PBEsol run on Sr3HfTi2O9 (P-3m1, No. 164), biaxially strained by -3% in the (0001) plane finished: theoretical direct band gap = 2.400 eV
r²SCAN run on LiMoN2 (R-3m) finished: density of states within about 0.2 eV of the Fermi energy = 0.510 states/eV per atom, average Fermi velocity = 3.709 10⁵ m/s